Simulation summary

1. LaIr [C2/m]: PET-OMat-S (machine-learned potential) atomic volume 31.5 Å^3/atom